Simulation summary

rutile germania (P4₂/mnm, #136), substitutional In on the Ge site (In_Ge), charge state -1 by HSE06 (partly with r²SCAN force constants) + T-matrix (remark: not checked against measurements; the defect's scattering is probably a little low; a weak resonance can come from the cell's size) => resonant frequency of phonon–defect scattering 3.3 THz
(111) superlattice composed of the perovskites SrTiO₃ and LaAlO₃, 3/1 cation-layer repeat, stress σ = 0, SG P1, axes a_pc ≤ b_pc ≤ c_pc by r²SCAN+rVV10 (remark: not checked against measurements; the cell is polar, so this may be a frozen ferroelectric's response; omits the quantum motion that keeps real SrTiO3 non-polar) => ionic polarization calculated from formal charges 4.9 μC/cm²
thermal ALD of Ir on Ir(111) using sequential exposures to Ir(acac)(CO)₂, NH₃ and H₂, doses: 10 Pa for 2 s then 100 Pa for 10 s then 100 Pa for 10 s, with 5 s purges, acac: acetylacetonate by a mean-field microkinetic model on RPBE//rev-vdW-DF2 (worse than guessing on published processes) (remark: this model missed its lab check; the model has no sink for the precursor's carbon, so any that stays limits growth; no growth of Ir, with solid C favoured; that may be false, as this functional puts deposition too far uphill) => net Ir atom uptake per ALD cycle at 200 °C 0.00 atoms/nm², net Ir atom uptake per ALD cycle at 300 °C 0.0088 atoms/nm²
non-crystalline SiO₂ carrying 4.1 OH per nm² of surface, surface O atom (bonded to 2 Si, and to Al of the adsorbate; 2.8 Å below the adsorbate-free surface's top heavy atom) beside the adsorbed product of the step O-H* + (O)2AlCl* → (O)3Al* + HCl (earlier: AlCl3 monomer binds at O-H and loses Cl as HCl, then the grafted group loses Cl as HCl to another O-H), surface concentration Γ = 0.69 nm⁻² by r²SCAN on r²SCAN+rVV10 geometries (remark: one small patch, and a learned potential made the glass; the surface is metastable, as it has a lower form; the product may have lower forms) => O Bader charge (ground state) -1.66 e, final-state Bader charge of O, including the core-hole charge -0.95 e
wurtzite GaN with Mg on 4.17% of the cation sites and Nb on 2.08% of the cation sites, stress-free, one quasi-random Ga45Mg2NbN48 cell by r²SCAN+rVV10 (remark: not checked against measurements) => kt² 2.0 %
amorphous mixed oxide of indium, gallium and zinc in the atomic proportions 3:1:2, O atom (bonded to 1 In, 1 Ga and 1 Zn at 1.86 to 2.20 Å), defect-free, melt-quenched sample 4 by HSE06 on r²SCAN geometries (remark: such values missed their lab check; a learned potential made the glass) => ¹⁷O C_Q 5.67 MHz
hexagonal gallium(III) nitride, H at an interstitial site adjacent to substitutional Ge on the Ga site (Hᵢ–Ge_Ga), M_tot = 1 μ_B at q = +1, M_tot = 0 μ_B at q = 0, metastable state at q = +1 by HSE06 + one-dimensional multiphonon theory (remark: one charge is never the lowest (negative U); the pair isn't bound at some charges; such values missed their lab check badly, and real capture can be far faster) => direct non-radiative multiphonon capture cross-section for holes at 150 K, defect initially in charge state 0 7.8e-17 cm², direct non-radiative multiphonon capture cross-section for holes at 450 K, defect initially in charge state 0 5.4e-17 cm², nonradiative hole capture coefficient at 300 K, direct multiphonon emission, for a centre initially in charge state 0 6.1e-10 cm³/s, E_a of the hole-capture cross-section σ_p(T) around 300 K (initial charge state q = 0) -0.01 eV
Ru (P63/mmc), in tension along [0001], other stresses relaxed by PBEsol (remark: the same calculation in r2SCAN missed its lab check; in r2SCAN an instability sets in before the peak) => ideal tensile strength (ITS, first local maximum in true stress) 54.9 GPa
4H-SiC (P63mc), Na on C's site, on the 2b site with 4 Si neighbours at a mean 1.88 Å by r2SCAN (remark: the spin is unsure) => no. of unpaired electrons for defect charge +3 0.0, no. of unpaired electrons for defect charge +2 1, no. of unpaired electrons for defect charge 0 1, no. of unpaired electrons for defect charge -1 0.0
vacancy-compensated Sc-doped ZrO₂ (monoclinic, P21/c) with 6.25% Sc on cation sites and 1.56% vacancies on O sites, epitaxially strained to the (001) plane of the polar phase at -3% biaxial strain, in its own lowest-energy orientation, single Zr₃₀Sc₂O₆₃ SQS by HSE06 on r²SCAN+rVV10 geometries (remark: not checked against measurements) => computed energy band gap (counting any defect levels) 5.08 eV
amorphous InGaZnO₄, Ga atom (bonded to 4 O at 1.81 to 1.90 Å), defect-free, melt-quenched sample 3 by LAK on r²SCAN geometries (remark: such values missed their lab check; a learned potential made the glass) => ⁷¹Ga C_Q 10.4 MHz
initially bare Si(100), with buckled dimers (p(2×2)), then modified (added HF: 5.1 per nm²), recoil ejection of F from the surface, kick along the outward normal to the F atom, which has 1 F-Si bond to the surface and is outermost, 1.18 nm² cell at 0 K, one trajectory after a recoil of 7.753 eV by r²SCAN molecular dynamics => kinetic energy of F along the surface normal at t = 6.31 fs 6.11 eV, kinetic energy of F along the surface normal at t = 13.71 fs 4.09 eV, kinetic energy of F along the surface normal at t = 22.51 fs 2.62 eV, kinetic energy of F along the surface normal at t = 33.01 fs 1.66 eV, kinetic energy of F along the surface normal at t = 46.51 fs 1.09 eV, kinetic energy of F along the surface normal at t = 61.51 fs 0.83 eV
Mo5SiB2 (I4/mcm), r2SCAN structure by PBEsol + Boltzmann transport with a constant mean free path (remark: not checked against measurements) => transverse orbital magnetoresistance Δρ/ρ at Bλ = 100 T nm (averaged over three axes) 4.6 %, transverse orbital magnetoresistance Δρ/ρ at Bλ = 1000 T nm (averaged over three axes) 63 %, orbital Δρ_∥/ρ_0 averaged over three axes at Bℓ = 100 T·nm 2.5 %, orbital Δρ_∥/ρ_0 averaged over three axes at Bℓ = 1000 T·nm 26 %
Mo(110), with half a layer of O in threefold hollows (2×1), O atom (bonded to C, and to 2 Mo of the surface) of intact adsorbed benzaldehyde, coverage 0.89 per nm² by RPBE ΔSCF on r²SCAN+rVV10 geometries (remark: not checked against measurements) => core-level O 1s binding-energy shift (relative to O bonded to C in gaseous benzaldehyde, after adding the adsorbate-free surface's work function) -1.50 eV
Al (aluminum) (Fm3̄m, #225), substitutional Re (Al site) at the 1/2⟨110⟩ dislocation of edge character, b = 1/2⟨110⟩, line direction ⟨112⟩, slip plane (111), defect spacing of 9.8 Å along the line by PBEsol => d_NN(Re) in the bulk 2.75 Å, Lowdin charge of Re, bulk 0.10 e
β-Si₃N₄(0001) surface with 6.0 NH₂ and 6.0 NH groups per nm², C atom (in C8H8O2Ru; bonded to O and Ru; one of 2 alike) of the adsorbed product of the step Ru(chd)(CO)3 → Ru(chd)(CO)2* + CO (chd = 1,3-cyclohexadiene), surface concentration Γ = 0.67 nm⁻² by HSE06 ΔSCF on r²SCAN+rVV10 geometries (remark: its lab check passed, but had no case like this; the product may have lower forms) => C 1s binding energy (referenced to the vacuum level of the adsorbate-free surface, calibrated to one measured line) 291.01 eV
the reaction Ni(EtCp)2* → Ni(cyclo[C(CHCH3)CHCHCHCH])(EtCp)* + H* on Ni/Si-terminated NiSi(111) by optB88-vdW//rev-vdW-DF2 (remark: this method puts whole depositions too far uphill) => reaction energy with each species adsorbed separately -1.55 eV
ZnF₂(110) facet, reaction Zn(acac)* + F* → Zn vacancy + ZnF(acac)(g) at a top Zn atom (originally bonded to 5 F), 1.65 nm² surface cell by HSE06-D3(BJ)//r²SCAN+rVV10 (remark: not checked against measurements) => energy to desorb the etch product 3.46 eV
hydroxylated m-HfO₂(1̄11) slab with 2.3 singly coordinated and 2.3 bridge-bonded OH groups per nm² of surface, C atom (in C12H27HfO3; bonded to 3 H and C; one of 9 alike) of the adsorbed product of the step O-H* + Hf(OtBu)4 → O-Hf(OtBu)3* + tBuOH, surface concentration Γ = 0.76 nm⁻² by HSE06 ΔSCF on r²SCAN+rVV10 geometries (remark: its lab check passed, but had no case like this; the product may have lower forms) => C 1s binding energy (referenced to the vacuum level of the adsorbate-free surface, calibrated to one measured line) 290.24 eV
the reaction Rh(acac)(CO)2(g) + 21/2 O3(g) → Rh(s) + 4 CO2(g) + 3 CO(g) + 21/2 O2(g) + 7/2 H2O(g), acac: acetylacetonate by RPBE//rev-vdW-DF2 (remark: this method missed its lab check, putting depositions too far uphill) => reaction energy (electronic) -34.50 eV, Δ_rG at 200 °C, p_i = 1 bar for every gas -41.10 eV, Δ_rG at 300 °C, p_i = 1 bar for every gas -42.46 eV, Δ_rG at 400 °C, p_i = 1 bar for every gas -43.79 eV
amorphous Si2N2O, reaction Si-N + H2 → Si-H + H-N of one molecule with one Si-N bond, at one 1.77 Å bond picked for a low transition state, with the attacked Si bonded to 4 N, and the leaving N to 3 Si at angles of 120° and 132° to the bond, at the transition state by r²SCAN+rVV10 (remark: a learned potential made the glass; other bonds change too; the highest of 2 saddles) => Bader charge on the attacked Si atom 2.98 e, net Bader charge on the departing N -1.99 e, Bader charge of the molecule's attacking hydrogen -0.68 e, QTAIM charge of the transferred H atom 0.44 e
gas-phase dissociative ionization e⁻ + ZnEtCl → ZnEt⁺ + Cl + 2 e⁻ by CCSD(T)//ωB97X-D3(BJ) (remark: not checked against measurements) => thermodynamic threshold energy at 0 K 11.66 eV
pseudomorphic Au/Zr(0001) by r²SCAN+rVV10 => pseudomorphic strain of the layer relative to its own face-centred cubic (111) plane (positive when stretched) 11.5 %
isolated neutral B–Sc diatomic system, lowest-energy state found, μ > 0 for Sc(δ+) polarity by scalar-relativistic r²SCAN => dipole at 0.8 Å internuclear separation 3.53 D, dipole at 0.9 Å internuclear separation 4.53 D, dipole at 1 Å internuclear separation 5.36 D, dipole at 1.1 Å internuclear separation 5.97 D, dipole at 1.2 Å internuclear separation 6.30 D, dipole at 1.3 Å internuclear separation 6.43 D